Calculated properties

r2SCAN+rVV10 gives Zr(IO₃)₄ in P4/n, No. 85 an electron effective mass of 1.20 mₑ.
r²SCAN gives NbVGeC in P3̄m1, No. 164 an average QTAIM charge of Nb of 1.36 e, an average QTAIM charge of V of 1.28 e, an average QTAIM charge of Ge of -0.83 e and an average QTAIM charge of C of -1.81 e.
HSE06 predicts that TlSr2Nb3O10 in P4/mmm has a theoretical VBM–CBM gap of 2.78 eV.
r2SCAN+rVV10 predicts that SrAgScTe₃ in C2/m, No. 12 has a valence-band separation Ev1 − Ev2 of 0.22 eV.
r²SCAN predicts that Y₃Mg₄ in P6₃/m, No. 176 has a ρλ product along the least favorable axis of 33.4 ×10⁻¹⁶ Ω m² and a transport spin polarization Pt of -8 %.
r²SCAN predicts that MoMnPt₂ in P4/mmm, No. 123 has a closest Mn–Pt contact distance of 2.74 Å and a shortest Mo–Mo bond length of 2.76 Å.
r2SCAN+rVV10 gives C₂H₆ClCuN₇ in P2₁/c, No. 14 a compression modulus of 17 GPa.
r2SCAN+U shifted to the HSE06 gap predicts that BaCuCo₂F₈ in P1̄, No. 2 has a refractive index extrapolated to infinite wavelength of 1.52, an electronic contribution to the dielectric constant of 2.30, an index of refraction at 589 nm of 1.53, a birefringence Δn at long wavelengths of 0.064, a birefringence at 589 nm of 0.072 and a constringence of 45.
r2SCAN+rVV10 gives RbBaCrS₄ in P2₁/m, No. 11 a cell volume per atom of 27.3 A^3/atom.
r²SCAN gives Sr₃YAl₈ in R3m, No. 160 a density of electronic states at εF of 0.41 per eV per atom.
r2SCAN+rVV10 predicts that K₇O₂Cl₃ in I4/mmm, No. 139 has a closest K–O contact distance of 2.49 Å and a closest K–Cl contact distance of 3.12 Å.
r2SCAN+rVV10 shifted to the HSE06 gap predicts that AuSe₂O₅ in C2/c, No. 15 has a n at 589 nm along the indicatrix axis 5° from the crystallographic c axis of 4.59, a refractive index (589 nm, nearly ⊥ bc plane) of 2.28 and an index of refraction for b-polarized light (589 nm) of 2.46.